DFT-r2SCAN predicts that an H atom (neighbours Zn at 1.61 Å (which has 3 O), Zn at 1.66 Å (2 O); nearest O at 2.77 and 2.81 Å) at an O vacancy holding one H (charge 0; as H on metal; the missing O was bonded to 1 In and 2 Zn; nearest metals Zn at 1.8 Å, Zn at 1.9 Å, In at 2.7 Å, Zn at 3.2 Å and Zn at 3.7 Å) in amorphous In-Zn oxide (In:Zn = 1:1) (remark: not checked against measurements; a learned potential made the glass; this form is never the stable one in HSE06) has a one-third of the trace of the ¹H hyperfine tensor of 31.2 MHz, a ¹H hyperfine interaction along the principal axis of weakest coupling of 29.3 MHz, a ¹H hyperfine interaction along the principal axis of second-strongest coupling of 29.8 MHz and a ¹H hyperfine interaction along the principal axis of strongest coupling of 34.4 MHz.

r²SCAN on HSE06 geometries gives an Ag substitutional on Ga (AgGa) in monoclinic Ga$_{2}$O$_{3}$ (charge +1, spin 1/2, on the Ga site with 6 O at a mean 2.00 Å, about C1 symmetry, nucleus: O with 2 Ga at 1.87 to 2.00 Å and 1 Ag at 2.00 Å, 3.23 Å from the atom with the most spin) (remark: in a test radical the isotropic part was over 25% off the all-electron value) an isotropic ¹⁷O hyperfine constant A$_{iso}$ of -18.7 MHz and a ¹⁷O dipolar hyperfine coupling T (A∥ = a$_{iso}$ + 2T) of -9.13 MHz.